## trigonal Pd3PtS8 [#164]
HSE06+D3(BJ) results
D(E) averaged from about 0.4 eV below to about 0.4 eV above E_F: 0.164 states/eV per atom

## monoclinic Sn6SiGe5 [#8]
r²SCAN results
Γ-point frequency of the computational cell's topmost phonon branch: 366.1 cm^-1
enthalpy of mixing ΔH_mix from the Imm2 end members SnGe and SnSi: -1.267 meV atom⁻¹

## monoclinic LuScCF2 [#12]
r2SCAN+SOC results
remark: doubtful
effective mass of electrons: 0.63 m_e

## Ca2CrMoO8 [I-4m2]
r²SCAN results
volume: 14 Å³/atom

## HgCd5S4Te2 [R3]
HISS results
remark: without LO-TO splitting
highest-frequency Γ mode without LO–TO splitting: 282 cm^-1

## tetragonal Be2CdPbSe4 [#82]
r2SCAN+rVV10+SOC results
remark: doubtful
effective mass of electrons: 0.60 m_e

## hexagonal Ni3Ge [#194], -2.4% uniaxial strain along [1-100]
r2SCAN+rVV10 results
D(E) averaged from about 0.2 eV below to about 0.2 eV above E_F: 0.681 states/eV per atom
total energy per atom referenced to zero strain: 5.258 meV atom⁻¹
longitudinal stress in uniaxial tension (+) or compression (−): -6.401 GPa

## V4FeW3 [Im-3m], +3.6% shear strain between [110] and [001]
AM05 results
D(E) averaged from about 0.2 eV below to about 0.2 eV above E_F: 0.542 states/eV per atom
total energy per atom referenced to zero strain: 4.458 meV atom⁻¹
shear stress: 3.161 GPa